HSE06 hybrid DFT gives a vacancy of B in h-BN (space group P63/mmc) (at the measured lattice, charge -1, spin 1, about D3h symmetry, nucleus: B with 3 N at 1.40 to 1.47 Å, 1.4 Å from the atom with the most spin, mean of 6 alike) (remark: in a test radical the isotropic part was over 25% off the all-electron value) an isotropic ¹¹B hyperfine coupling a of -0.29 MHz and an axial ¹¹B hyperfine coupling b (A∥ = a + 2b) of 2.80 MHz.
HSE06 hybrid DFT predicts that a fluorine–boron defect pair (F(i)–B(C)) in 4H-SiC (4H polytype, charge +1, spin 1/2, on the quasi-cubic site of C, about Cs symmetry, nucleus: B with 1 F at 1.43 Å and 3 Si at 1.92 to 2.08 Å, part of the defect and with the most spin) (remark: in a test radical the isotropic part was over 25% off the all-electron value) has an isotropic ¹¹B hyperfine coupling a of 14.6 MHz and an axial ¹¹B hyperfine coupling b (A∥ = a + 2b) of 29.5 MHz.
r²SCAN on HSE06 geometries gives a copper–boron defect pair (Cu(i)–B(Si)) in low quartz (SiO2) (charge -1, spin 1/2, about C2 symmetry, nucleus: B with 4 O at 1.43 to 1.51 Å, part of the defect, 2.65 Å from the atom with the most spin) (remark: this charge is never the stable one; in a test radical the isotropic part was over 25% off the all-electron value) an isotropic ¹¹B hyperfine coupling a of 0.33 MHz and an axial ¹¹B hyperfine coupling b (A∥ = a + 2b) of 0.28 MHz.